First-principles data

compound	space group	case	functional	remark	result
BeTe (100) (F-43m) covered by YbIn (100) (Pm-3m)	-	-	r2SCAN+rVV10	-	shortest distance across the interface 2.73 Å; dipole-induced potential shift at the interface -0.973 eV
Ga2GeSe	I-42d	-	r2SCAN+rVV10	-	G-modulus 36 GPa; Young's modulus E 90 GPa
Fm-3m Ag(111) on F-43m HoNiSb(110), fit 2	-	-	r2SCAN+rVV10 with HSE06 band edges	this method failed a lab check: a barrier's change between two metals on one substrate; 4f levels left out	n-type barrier height 0.207 eV; p-type barrier height 0.207 eV
Na-Pd-Zn compound NaPd4Zn8	I4/mmm	(100)-oriented surface	DFT-r2SCAN	-	γ_surf 1.0 J m⁻²
TiW (100) (Fd-3m) [bcc (100)] covered by W5Si3 (100) (I4/mcm)	-	-	r2SCAN+rVV10	-	work per unit area to separate the interface into two free surfaces 4.18 J m⁻²; shortest distance across the interface 2.43 Å; junction contact potential 0.554 eV
PtSTe on PtS2	-	-	r2SCAN+rVV10 with HSE06 band edges	this method failed a lab check: barrier for holes	valence band offset E_v(PtS2) − E_v(PtSTe) -1.65 eV
LaN (100) (Fm-3m) covered by Pb2ZrTiO6 (110) (I4mm) [perovskite (100)]	-	-	r2SCAN+rVV10	-	work per unit area to separate the interface into two free surfaces 1.80 J m⁻²; shortest distance across the interface 1.83 Å; dipole-induced potential shift at the interface 1.08 eV
Cmcm CaAg(010) on P63/mmc Zr2N2S(0001)	-	-	r2SCAN+rVV10	-	shortest distance across the interface 2.33 Å; dipole-induced potential shift at the interface -1.42 eV
I222 Ag2BaSnS4(001) on Fm-3m RbBr(100)	-	-	r2SCAN+rVV10 with HSE06 band edges	-	valence band offset E_v(Ag2BaSnS4) − E_v(RbBr) 1.89 eV; conduction band offset E_c(Ag2BaSnS4) − E_c(RbBr) -2.15 eV
BiTaO4 (010) (Pnna) covered by GaP (110) (F-43m)	-	-	r2SCAN+rVV10	-	work per unit area to separate the interface into two free surfaces 0.457 J m⁻²; shortest distance across the interface 1.88 Å; dipole-induced potential shift at the interface 1.83 eV
Fm-3m Au(100) on Imma Zn2SnO4(001) [spinel (100)], fit 2	-	-	r2SCAN+rVV10	-	shortest distance across the interface 2.31 Å; dipole-induced potential shift at the interface 0.541 eV
KI (100) (Fm-3m) grown on HfO2 (001) (Pbca)	-	-	r2SCAN+rVV10 with HSE06 band edges	-	valence band offset E_v(KI) − E_v(HfO2) 1.93 eV; conduction band offset E_c(KI) − E_c(HfO2) 0.630 eV